Simulation summary

pristine Al(111), ordered monolayer of the alcohol C18H38O (R-OH → RO* + ½ H2, R = octadecyl), 4.84 molecules/nm², 1 per cell by BEEF-vdW on rev-vdW-DF2 geometries (remark: not checked against measurements) => surface work function prior to functionalisation 4.32 eV
trimethylsilylated α-cristobalite SiO2(101) (2.4 OSiMe3/nm², 2.4 OH/nm²), Si atom (bonded to 2 Cl, and to O of the surface) of intact adsorbed SiCl2, 0.61 nm⁻² coverage by r2SCAN+rVV10 (remark: one of several forms of this termination; at best metastable, as a reacted form is lower) => shortest Si-Cl bond distance 2.13 Å, maximum Si–Cl bond length 2.16 Å, silicon–oxygen bond distance to the surface 2.03 Å, z coordinate relative to the highest non-hydrogen atom of the slab without adsorbate -1.9 Å
addition reaction MoO2Cl2 + HF → MoO(OH)Cl2F in the gas phase by ωB97X-D3(BJ) => Hirshfeld charge of the molybdenum atom in the product 0.94 e
the third transition state in the aqueous cleavage of the Zr-O bond of ZrF3-OSi(OH)3 (a cluster model of a silicate of Zr) by HCl, 3 further explicit waters, etchant at 1 mol/L, its parts already together, a path on which the metal first binds the new group; at this point: Zr-O breaks by B3LYP-D4/C-PCM => Zr(central)–O(leaving) bond length 2.727 Å, imag. freq. (abs. value) 77 cm⁻¹
the reaction (CH3)2NNH2* → CH3N(CH2)NH2* + H* on Rh(111) precovered with 9.9 CO per nm², 1.01 nm² cell by harmonic transition-state theory on optB88-vdW//rev-vdW-DF2 (remark: the same calculation in rev-vdW-DF2 missed its lab check on clean surfaces' barriers; the layer rearranges into a higher form than its reference, and a lower one may exist; any barrier to entering the layer is left out; may be too fast, as any rise to the separated fragments isn't counted) => base-10 logarithm of the reaction probability per incident gas molecule at 300 °C, if not blocked by the layer 0.0
H-terminated 4H-SiC(0001) (one H per surface Si atom), etch step (*C)3Si• + IF5(g) → (*C)3SiF + IF4(g) (the dangling bond taking F from IF5), computational cell spanning 0.98 nm² in the surface plane by RPBE//r2SCAN+rVV10 (remark: not checked against measurements; on the hexagonally stacked one of this polytype's two terraces) => initial-state adsorption energy Ead (negative for binding) 0.07 eV, energy of the separated products relative to the separated reactants -2.63 eV, energy of the adsorbed products relative to the separated reactants -2.61 eV, energy required to desorb the volatile reaction product -0.02 eV
wurtzite GaN (space group P63mc), F on N's site next to Ge on Ga's site, in its lowest form at each charge by DFT-HSE06 (remark: the pair may not be bound; not checked against measurements) => lowest eigenvalue of the elastic dipole tensor in charge state +3, with the Fermi level at the VBM (positive for lattice expansion) 5.4 eV, second-largest principal value of the elastic dipole tensor Pij at q = +3 with the Fermi level at the valence band edge (positive sign for expansion) 13.6 eV, most positive principal value of the elastic dipole tensor for charge state +3, Fermi level pinned at the VBM (positive for an expansive defect) 14.2 eV
hydroxylated (-111) surface of monoclinic HfO2 with 2.3 terminal and 2.3 bridging OH groups per nm², W atom (in C10H24N3W; bonded to 3 N, and to 2 O of the surface) of the adsorbed product of the step O-H* + W(NtBu)2(NMe2)2 → O-W(NtBu)2(NMe2)* + HNMe2, 0.76 nm⁻² coverage by HSE06 ΔSCF on r2SCAN+rVV10 geometries (remark: not checked against measurements; the product may have lower forms; less sure for a transition metal in a compound) => core-level W 4f7/2 binding-energy shift (relative to W bonded to 4 N in gaseous W(NtBu)2(NMe2)2) 0.63 eV
extra Sr atom in amorphous sp²-bonded BN, charge state +2, EF at midgap, averaged over the lowest-energy site of each cell by DFT-r2SCAN (remark: not checked against measurements; the glass is a bond-switching model; the glass settled further in some cells) => formation energy in the Sr-rich limit (bulk Sr reference) -2.46 eV, E_sol (ref. free Sr atom) -4.29 eV
bare, distorted (100) surface of cubic TaN, N atom (bonded to 2 C and Hf) of intact adsorbed Hf(NMe2)4, 0.65 nm⁻² coverage by PBEsol ΔSCF on r2SCAN+rVV10 geometries (remark: not checked against measurements; the thin slab distorts; the surface is metastable, as it has a lower form; the slab is probably too thin, so it may be 0.4 eV off; the hole is probably overscreened in this small cell; a charge-transfer final state, so the main line may lie higher) => BE(N 1s) + Φ(adsorbate-free surface) − BE(N 1s, N bonded to 2 C and Hf in Hf(NMe2)4 gas) -0.46 eV
O_i point defect near the interface of a-Al2O3 on a-In3GaZn2O8, depth 6.2 Å in a-In3GaZn2O8 from interface 2, q = +2: 1 In and 2 O neighbours, q = -2: 2 In and 1 Zn neighbours by DFT-r2SCAN (remark: one site in one model; a metastable level in HSE06; the glass itself may hold the carrier; the defect moves or rebonds away from this site; not converged with the cell's size; its depth differs with its charge; the same calculation in HSE06 missed its lab check) => -1/-2 CTL referenced to the VBM of amorphous In3GaZn2O8 0.66 eV
atomic Cl adsorbed on Al/Ni-terminated NiAl(110) precovered with 7.5 CH3 per nm², 0.94 nm² cell by optB88-vdW//rev-vdW-DF2 (remark: the same calculation in rev-vdW-DF2 missed its lab check on clean surfaces; the layer has a lower arrangement that the search missed) => ΔE_ads (negative for stable adsorption) -3.74 eV, shift in adsorption energy vs. the clean surface (positive if weaker) -0.45 eV
ordered Hf0.5Zr0.5O2 (space group No. 7), Sc-H pair (Sc_{Hf}–H_{i}), polar orthorhombic phase, Hf and Zr in alternate (001) planes, charge -1, spin 1/2, about C1 symmetry, nucleus: Zr with 7 O at 2.04 to 2.29 Å, 3.55 Å from the atom with the most spin by DD-PBE0 on HSE06 geometries (remark: hardly checked against measurements for such a metal; this charge is never the stable one; the orbital term is left out, and may be large; the isotropic part lacks core polarization) => axial hyperfine parameter b of ⁹¹Zr (defined by A∥ = a + 2b) -0.63 MHz
amorphous In-Zn oxide (In:Zn = 1:3), O atom (bonded to 2 In and 1 Zn; 2.75 Å from the defect) at interstitial H (charge -1; as H on metal; nearest metals Zn at 1.6 Å, In at 1.9 Å, Zn at 2.7 Å, Zn at 3.0 Å and Zn at 3.1 Å) by LAK on r2SCAN geometries (remark: such values missed their lab check; a learned potential made the glass; usually not the lowest form at this charge) => ¹⁷O quadrupole coupling C_Q (eQV_zz/h) 4.46 MHz
otherwise H-covered Si(001)-2×1 with unrebonded SB steps, reaction SiCl3* + H* → SiCl2* + HCl(g) (elimination from an adsorbed fragment; the group's Cl leaves with the other site's H) at two neighbouring atoms of a step's edge (Si-SiCl3 and Si-H), 4.73 nm² cell by HSE06-D3(BJ)//r2SCAN+rVV10 (remark: not checked against measurements; a lower path may exist) => forward reaction barrier, Ea,fwd 3.23 eV
thermal ALD of NiSi on Ni/Si-terminated NiSi(010) (axes b < a < c) from Ni(acac)2, then Si3H8, doses: 10 Pa for 2 s then 100 Pa for 10 s, with 5 s purges, acac: acetylacetonate by a mean-field microkinetic model on rev-vdW-DF2 (worse than guessing on published processes) (remark: this model missed its lab check; the precursor already loosens a ligand as it lands; the model has no sink for the precursor's carbon, so any that stays limits growth; saturation is unsure, as dense layers rebuild the surface; no growth of NiSi, with solid SiO2 favoured; that may be false, as this functional puts deposition too far uphill) => net growth per cycle (GPC) of Ni at 100 °C 0.00 atoms/nm², net growth per cycle (GPC) of Si at 100 °C 0.00 atoms/nm², net growth per cycle (GPC) of Ni at 400 °C 0.00 atoms/nm², net growth per cycle (GPC) of Si at 400 °C 0.00 atoms/nm²
amorphous In-Ga-Zn oxide (In:Ga:Zn = 1:3:6), Ga atom (bonded to 4 O; 2.89 Å from the defect) at interstitial H (charge -1; as H on metal; nearest metals Zn at 1.6 Å, Zn at 1.7 Å, Zn at 2.8 Å, Zn at 2.8 Å and Ga at 2.9 Å) by DFT-r2SCAN (remark: not checked against measurements; a learned potential made the glass; usually not the lowest form at this charge; includes a lasting rearrangement of the glass; without the cell's charged background, about 0.2 eV higher per unit of positive charge; with the core hole its sign may differ) => Ga 1s binding energy shift without final-state effects, relative to the Ga average in the defect-free film -0.25 eV, change in the atom's initial-state Ga 1s binding energy on introducing the defect -0.05 eV
hexagonal La2O3 (space group P-3m1), Ge on La's site next to a vacancy of La, charge -1, spin 1/2, about C1 symmetry, nucleus: O with 5 La at 2.59 to 2.88 Å and 3 O at 2.66 to 2.97 Å, with the most spin by PBEsol on HSE06 geometries (remark: this charge is never the stable one) => ¹⁷O isotropic hyperfine coupling constant -25.9 MHz, ¹⁷O dipolar hyperfine coupling T (A∥ = a_iso + 2T) -89.5 MHz, e²qQ/h for ¹⁷O -10.2 MHz, site spin magnetisation (Voronoi-cell integration) 0.620 electrons
bare monoclinic ZrO2(-111), F atom (in F3S; bonded to S) of reacted SF4 (split into F3S (on O and Zr) and F (on Zr)), coverage 0.75 per nm² by HSE06 ΔSCF on r2SCAN+rVV10 geometries (remark: not checked against measurements; other products may be lower) => core-level F 1s binding-energy shift relative to F bonded to S in gaseous SF4, a mean over 4 such atoms -1.17 eV
beta-Ga2O3 (space group No. 12), Ba-on-Ga substitution (Ba_{Ga}), tetrahedral Ga position, defect charge -1, defect conc. 1E20/cm³, carrier–phonon scattering omitted by r2SCAN + T-matrix and Boltzmann transport (remark: this method missed its lab check on dopants that give free carriers; the defect's scattering is probably a little low) => avg. phonon-defect scattering rate (ΔIFC only, f = 1.5 THz) 25 ns⁻¹, avg. phonon-defect scattering rate (ΔIFC only, f = 2 THz) 230 ns⁻¹, avg. phonon-defect scattering rate (ΔIFC only, f = 3 THz) 170 ns⁻¹, avg. phonon-defect scattering rate (ΔIFC only, f = 4 THz) 150 ns⁻¹, avg. phonon-defect scattering rate (ΔIFC only, f = 6 THz) 120 ns⁻¹
substitutional zinc (Zn_Hf) near the interface in an amorphous HfO2-on-In3GaZn2O8 stack, both layers amorphous, z = 5.4 Å into a-HfO2 (z = 0 at interface 1), bonding neighbors: 6 O by DFT-r2SCAN (remark: one site in one model; a metastable level in HSE06; the same calculation in HSE06 missed its lab check) => -1/-2 CTL referenced to the VBM of amorphous In3GaZn2O8 0.20 eV
non-crystalline In–Ga–Zn oxide with [In]:[Ga]:[Zn] = 4:2:3, In atom (neighbours O at 2.02, 2.15, 2.15, 2.23 and 2.37 Å; nearest metal Zn at 2.96 Å; 2.27 Å from the defect) at an O vacancy with one H 3.5 Å away (charge 0; as H on metal; the missing O was bonded to 1 In, 1 Ga and 2 Zn; the metals nearest to the vacant site are In at 1.7 Å, In at 2.2 Å, In at 2.3 Å, Zn at 2.9 Å and Ga at 3.4 Å) by DFT-r2SCAN (remark: not checked against measurements; a learned potential made the glass; this method's Ga and In couplings were 30 to 70% too small in two measured radicals; the isotropic part lacks core polarization; this form is never the stable one in HSE06) => ¹¹⁵In isotropic hyperfine coupling constant 544 MHz, weakest principal hyperfine coupling to the indium-115 nucleus 508 MHz, principal hyperfine parameter Aii of ¹¹⁵In (second largest in magnitude) 510 MHz, largest-magnitude principal value of the ¹¹⁵In hyperfine tensor 614 MHz
aqueous cleavage of the Si-C bond of SiF3-C≡CH (a cluster model of a low-k film, as made or after a plasma) by OH⁻, 1 M etchant, 3 more waters treated explicitly, associative channel by PBE0-D3(BJ)/SMD//B3LYP-D4 (remark: this method missed its lab check; the change with temperature is unreliable) => log10 of the Eyring rate constant per bond (s⁻¹) at 80 °C and 1 M etchant 0.3
amorphous Y2Si2O7, reaction Si-O + HF → Si-F + H-O of one molecule with one Si-O bond, at one 1.57 Å bond picked for a low transition state, with the attacked Si bonded to 4 O, and the leaving O to 1 Si and 2 Y at angles of 125° and 140° to the bond by r2SCAN on r2SCAN+rVV10 geometries (remark: barely checked against measurements; a learned potential made the glass; other bonds change too; probably about 0.2 eV too low, to judge by coupled cluster on molecules; the search is unsure in glasses with a metal; the highest of 2 saddles; includes the molecule's move from another atom, where it may react more easily; the attacked bond doesn't fully break) => ΔE‡ relative to the molecule's lowest minimum beside the bond 0.23 eV